Calculated properties

[PBE] (0001)-oriented Pt₂Si₃ surface (P6₃/mmc), thickness t = 18.1 Å: WF = 4.3 eV
[SevenNet-l3i5 (machine-learned potential)] beta-Si₃N₄, C replacing N (site 1 of 2), 1 out of 16: energy of substitution = 3.6 eV
[HSE06] (112̄0)-oriented rhombohedral Al₄C₃ surface, thickness t = 6.7 Å: calculated minimum direct band gap = 2.511 eV
[PBEsol] PbSiS₃ (R3c), Bi replacing Si, 25% Bi-doped: a = 6.689 Å, c-axis lattice parameter = 20.67 Å, average of the 3 shortest interatomic distances from the doping site = 2.570 Å, relative variation of the volume per atom = 0.032 %
[PBEsol] Ga2CO (R3m): a = 3.292 Å, c-axis lattice parameter = 15.77 Å, mass density = 5.637 g/cm3, mean nearest-neighbour (NN) spacing = 1.965 Å, closest atom–atom distance = 1.929 Å
[PBE] (100)-oriented Ni₂CuSn surface (Ama2), thickness t = 8.5 Å (remark: doubtful: it includes the strain energy of another functional's geometry): surface energy σ = 1.0 J/m²
[rev-vdW-DF2] IrPtSi2 (P21/m): mean density of states in a window of roughly ±0.4 eV centred on EF = 0.164 states/eV per atom
[r2SCAN+rVV10] Hf₂TeSe₃ (P3̄m1), 2D sheet, 1 ML: electron affinity (EA) = 5.1 eV
[r2SCAN] Hf₂GeSiO₈ (I4̄m2), N replacing O (next to 1 Si), 12.5% N-doped: calculated widest band gap in the vicinity of the Fermi level = 2.939 eV, calculated E_LUMO − E_HOMO = 1.072 eV
[PET-MAD-S 1.6 (machine-learned potential)] SnGe₃Si₂N₈ (Pm): bulk modulus B0 = 183 GPa
[r2SCAN] CoNi₃O₄ (Cmmm), Fe replacing Co, 1 out of 4: mean density of states in a window of roughly ±0.4 eV centred on EF = 0.150 states/eV per atom, spin polarization P close to the Fermi level = -98.51 %, net magnetic moment of the simulation cell (spin only) = 37 μB, maximum local spin moment = 3.646 μB
[PBE] B2TaNbO8 (I-4m2): ΔHf = -2.6 eV per atom
[r2SCAN] BaH2 (Pnma), (100) surface, 16.6 Å film: surface energy σ = 0.4 J/m²
[PBEsol] (101̄0)-oriented ZrN surface (P6₃/mmc), thickness t = 11.0 Å: WF = 4.0 eV [measured: ZrN (Fm-3m): work function 3.9 eV]
[rev-vdW-DF2] AlSe (C2/m), neutral missing Al atom, 36-atom simulation cell: calculated widest band gap in the vicinity of the Fermi level = 0.998 eV, calculated E_LUMO − E_HOMO = 0.000 eV
[HSE06@PBE] GaAl₂Sb₃ (Imm2): calculated band gap = 1.3 eV